DFT results

At the rev-vdW-DF2 level, B adatom layer on the (110) face of molybdenum (surface cell area 1.12 nm²) shows a WF at 0.9 per nm² of 4.99 eV, a mean Bader partial charge summed over each adsorbate, at 0.9 adsorbates per square nanometer of -0.70 e, a WF at 5.3 per nm² of 5.24 eV, a mean Bader partial charge summed over each adsorbate, at 5.3 adsorbates per square nanometer of -0.39 e, a WF at 10.7 per nm² of 4.85 eV and a mean Bader partial charge summed over each adsorbate, at 10.7 adsorbates per square nanometer of -0.28 e.
At the rev-vdW-DF2 level, CHC adsorbed on Ir(211) (surface cell area 1.09 nm²) shows a WF at 5.5 per nm² of 4.24 eV, a mean Bader partial charge summed over each adsorbate, at 5.5 adsorbates per square nanometer of -0.49 e, a WF at 6.4 per nm² of 4.08 eV, a mean Bader partial charge summed over each adsorbate, at 6.4 adsorbates per square nanometer of -0.48 e, a WF at 7.3 per nm² of 3.80 eV and a mean Bader partial charge summed over each adsorbate, at 7.3 adsorbates per square nanometer of -0.48 e.
According to rev-vdW-DF2, 1,3-CHD/Ru(0001) (1.59 nm² cell, chd: 1,3-cyclohexadiene) (remark: lies above a mixture of thinner and denser layers in rev-vdW-DF2) has a WF at 3.1 per nm² of 3.46 eV and a mean Bader partial charge summed over each adsorbate, at 3.1 adsorbates per square nanometer of -0.41 e.
According to rev-vdW-DF2//r2SCAN+rVV10, Cl-covered Cu(110) at a coverage of 8.4 Cl atoms/nm², starting from the clean surface (0.72 nm² surface cell) (remark: r2SCAN+rVV10 missed its lab check on level shifts) has an electron work function of 6.10 eV and a ΔWF vs. unmodified surface of 1.37 eV.
According to rev-vdW-DF2, an adlayer of atomic Si on Ni/Si-terminated NiSi(111) (1.16 nm² cell) (remark: lies above a mixture of thinner and denser layers in rev-vdW-DF2) has a WF at 3.5 per nm² of 4.88 eV, a mean Bader partial charge summed over each adsorbate, at 3.5 adsorbates per square nanometer of 0.10 e, a WF at 5.2 per nm² of 4.86 eV, a mean Bader partial charge summed over each adsorbate, at 5.2 adsorbates per square nanometer of 0.12 e, a WF at 7.8 per nm² of 4.68 eV and a mean Bader partial charge summed over each adsorbate, at 7.8 adsorbates per square nanometer of 0.05 e.
At the rev-vdW-DF2 level, NH adsorbed on Rh(211) (surface cell area 1.07 nm²) shows a WF at 7.5 per nm² of 3.67 eV, a mean Bader partial charge summed over each adsorbate, at 7.5 adsorbates per square nanometer of -0.57 e, a WF at 9.4 per nm² of 3.76 eV, a mean Bader partial charge summed over each adsorbate, at 9.4 adsorbates per square nanometer of -0.53 e, a WF at 11.2 per nm² of 3.72 eV and a mean Bader partial charge summed over each adsorbate, at 11.2 adsorbates per square nanometer of -0.54 e.
According to RPBE on rescaled PBEsol geometries, a freestanding 1.81-nm-thick (111)-oriented thin film of Pt [Fm-3m, #225] (8 ML thick) (remark: this method missed its lab check on elements' work functions) has a Φ of 5.61 eV.
At the RPBE//r2SCAN+rVV10 level, initially bare Ni(110), after adsorbing 1.5 H per nm² (0.68 nm² cell) (remark: its electronic state is in doubt; r2SCAN+rVV10 missed its lab check on level shifts) shows an electron work function of 4.32 eV and a ΔWF vs. unmodified surface of 0.01 eV.
According to rev-vdW-DF2//r2SCAN+rVV10, initially unpassivated TiN(100) with bromine adsorbed to an areal density of 2.8 atoms/nm² (0.71 nm² surface cell) has an electron work function of 5.45 eV and a ΔWF vs. unmodified surface of 2.26 eV.
At the rev-vdW-DF2 level, an adlayer of atomic Si on Si/Ti-terminated C54-TiSi2(131) (axes a < b < c) (surface cell area 1.11 nm²) shows a WF at 10.9 per nm² of 4.85 eV, a mean Bader partial charge summed over each adsorbate, at 10.9 adsorbates per square nanometer of -0.12 e, a WF at 13.6 per nm² of 4.72 eV, a mean Bader partial charge summed over each adsorbate, at 13.6 adsorbates per square nanometer of -0.10 e, a WF at 16.3 per nm² of 4.49 eV and a mean Bader partial charge summed over each adsorbate, at 16.3 adsorbates per square nanometer of -0.10 e.
According to RPBE on rescaled r2SCAN geometries, a freestanding 0.75-nm-thick (101)-oriented thin film of Mo2N [I41/amd, #141] (12 atomic planes, both surfaces truncated at the Mo plane 0.94 Å above the next Mo/N plane) (remark: this method missed its lab check on elements' work functions) has a Φ of 3.87 eV.
At the rev-vdW-DF2 level, the CH3C adlayer on the Si-terminated CoSi2(111) surface (surface cell area 1.12 nm²) shows a WF at 0.9 per nm² of 4.61 eV and a mean Bader partial charge summed over each adsorbate, at 0.9 adsorbates per square nanometer of -0.77 e.
At the rev-vdW-DF2 level, the NH adlayer on the Al-terminated NiAl(100) surface (surface cell area 1.0 nm²) shows a WF at 1.0 per nm² of 3.90 eV and a mean Bader partial charge summed over each adsorbate, at 1.0 adsorbates per square nanometer of -1.62 e.
At the RPBE on rescaled r2SCAN geometries level, a freestanding 3.02-nm-thick (0001)-oriented thin film of MoP [P-6m2, #187] (19-atomic-layer slab with two P-terminated surfaces) (remark: this method missed its lab check on elements' work functions) shows a Φ of 5.40 eV.
According to RPBE on rescaled r2SCAN geometries, a freestanding 1.84-nm-thick (111)-oriented thin film of Al [Fm-3m, #225] (8 ML thick) (remark: this method missed its lab check on elements' work functions) has a Φ of 4.02 eV.
At the RPBE on rescaled r2SCAN geometries level, a free-standing 1.13 nm thick (110) film of MoSi2 [I4/mmm] (5 atomic layers, with 5.6 H atoms/nm² adsorbed in an ordered layer on the top face) (remark: this method missed its lab check on elements' work functions) shows an average work function of the top and bottom surfaces of 4.62 eV.